r²SCAN run on lanthanum yttrium oxide [C2] finished: frequency of the strongest Raman-active phonon = 324 cm-1, Raman peak area percent (strongest line) = 14, scattering efficiency of the strongest Raman-active phonon = 54 ×10⁻⁹ per cm per sr, Raman scattering efficiency dS/dΩ summed over all modes = 390 ×10⁻⁹ per cm per sr, orientationally averaged clamped-ion permittivity = 3.90
r²SCAN run on Ba6Y2W3O18 (barium yttrium tungsten oxide) [R-3m], absolute temperature 300 K finished: phonon frequency at 50% of cumulative κ_lat (grain size 100 nm) = 74 cm-1, phonon frequency at 90% of cumulative κ_lat (grain size 100 nm) = 307 cm-1
r2SCAN + spin-orbit coupling run on half-Heusler ScNiBi [F-43m], p-type carriers (remark: The undoped crystal's own electrons and holes change the coefficient by 10 μV/K or more up to 10¹⁸ per cm³ at 300 K, up to 10²⁰ at 600 K and up to 10²⁰ at 900 K, and the second set's often at heavier doping and lower temperature too. Those values, of which some even have their sign reversed, hang on the gap, and on giving electrons and holes the same relaxation time. HSE06 gives these bands a gap of 0.18 eV) finished: Seebeck coefficient α for a doping density of 1e+18/cm³ at 600 K = 17 μV/K, Seebeck coefficient α for a doping density of 1e+19/cm³ at 600 K = 83 μV/K, Seebeck coefficient α for a doping density of 1e+20/cm³ at 600 K = 182 μV/K, Seebeck coefficient α for a doping density of 1e+21/cm³ at 600 K = 63 μV/K
r2SCAN + spin-orbit coupling run on ZrRh3B (zirconium rhodium boride) [Pm-3m], conduction electrons (remark: The undoped crystal's own electrons and holes change the coefficient by 10 μV/K or more up to 10²⁰ per cm³ at 300 K, up to 10²⁰ at 600 K and up to 10²⁰ at 900 K, and the second set's often at heavier doping and lower temperature too. Those values, of which some even have their sign reversed, hang on the overlap, and on giving electrons and holes the same relaxation time. r2SCAN can close a real gap. HSE06 gives these bands no gap) finished: Seebeck coefficient α for a doping density of 1e+18/cm³ at 900 K = 5 μV/K, Seebeck coefficient α for a doping density of 1e+19/cm³ at 900 K = 3 μV/K, Seebeck coefficient α for a doping density of 1e+20/cm³ at 900 K = -18 μV/K, Seebeck coefficient α for a doping density of 1e+21/cm³ at 900 K = -68 μV/K
r2SCAN+U and HSE06 run on ZnCr2VO6 (zinc chromium vanadium oxide) [P1] (remark: signs depend on the cell's orientation) finished: piezoelectric stress constant (e31) = -0.92 C m⁻², piezoelectric stress constant (e32) = -1.02 C m⁻², piezoelectric stress constant (e33) = -0.22 C m⁻², piezoelectric stress constant (e34) = 0.17 C m⁻², piezoelectric stress constant (e35) = -0.35 C m⁻², piezoelectric stress constant (e36) = -0.18 C m⁻²
r²SCAN run on Sr3GeN3 [R-3] finished: ν of the strongest IR band = 527 cm-1, absolute infrared intensity of the most intense band = 1808 km/mol, combined IR intensity of all vibrational modes = 6746 km/mol, max. polar LO freq. = 609 cm-1
r²SCAN run on Rb2SnO2 (rubidium tin oxide) [P2_12_12_1] finished: vib. free energy (50 K) = 35 meV/atom, vib. free energy (100 K) = 29 meV/atom, vib. free energy (200 K) = 6 meV/atom, vib. free energy (298 K) = -28 meV/atom, vib. free energy (600 K) = -171 meV/atom, vib. free energy (1000 K) = -420 meV/atom
r2SCAN+rVV10 run on Nd3Au3Sb4 (neodymium gold antimonide) [I-43d], absolute temperature 600 K finished: phonon frequency at 50% of cumulative κ_lat (grain size 100 nm) = 33 cm-1, phonon frequency at 90% of cumulative κ_lat (grain size 100 nm) = 73 cm-1